Simulation summary

1. ErV2Al20 [Fd-3m]: r2SCAN reflectivity (450 nm) 64 %, reflectivity (550 nm) 66 %, reflectivity (633 nm) 68 %, reflectivity (650 nm) 69 %
2. PtAg4Zn5 [P4/mmm]: r2SCAN reflectivity (450 nm) 59 %, reflectivity (550 nm) 66 %, reflectivity (633 nm) 74 %, reflectivity (650 nm) 76 %
3. Sc6CrGa2 [P-62m]: r2SCAN reflectivity (450 nm) 39 %, reflectivity (550 nm) 41 %, reflectivity (633 nm) 48 %, reflectivity (650 nm) 50 %
4. Sc6AuAs2Se3 [C2/m]: r2SCAN reflectivity (450 nm) 31 %, reflectivity (550 nm) 29 %, reflectivity (633 nm) 31 %, reflectivity (650 nm) 33 %
5. SrLaIn [P6_3/mmc]: r2SCAN reflectivity (450 nm) 48 %, reflectivity (550 nm) 54 %, reflectivity (633 nm) 59 %, reflectivity (650 nm) 58 %
6. Sr2CoAuN [P4/mmm]: r2SCAN reflectivity (450 nm) 38 %, reflectivity (550 nm) 38 %, reflectivity (633 nm) 33 %, reflectivity (650 nm) 33 %
7. Pd8GaAl2 [C2/m]: r2SCAN reflectivity (450 nm) 53 %, reflectivity (550 nm) 58 %, reflectivity (633 nm) 60 %, reflectivity (650 nm) 60 %
8. ScPdGa2 [Cmcm]: r2SCAN reflectivity (450 nm) 49 %, reflectivity (550 nm) 51 %, reflectivity (633 nm) 54 %, reflectivity (650 nm) 54 %